First-principles data

Ba₂Y₂LiAg₃ (I4mm, #107) by SevenNet-l3i5 (machine-learned potential) -> ΔEf -0.17 eV per atom
Pb4Sn2S3Se3 (C2/m) by MACE-MPA-0 (machine-learned potential) -> ΔEf -0.51 eV per atom
FeMn₃Al₄ (P4/mmm, #123) by SCAN (remark: doubtful: it includes the strain energy of another functional's geometry) -> ΔEf -0.34 eV per atom
ordered TaW₀.₅Mo₀.₅ (Fm3̄m, #225) by PET-MAD-S 1.6 (machine-learned potential) -> ΔEf -0.13 eV per atom
Sc2WN4 (Fddd) by optB88-vdW (remark: doubtful: it includes the strain energy of another functional's geometry) -> ΔEf -1.34 eV per atom
hafnium disilicide (P6₂22, #180) by HSE -> ΔEf -0.49 eV per atom
HgPb₂Sn₂Te₅ (Imm2, #44) by HSE -> ΔEf -0.29 eV per atom
Hg₃Cd₃SeTe₅ (P3m1, #156) by GGA-PBEsol -> ΔEf -0.26 eV per atom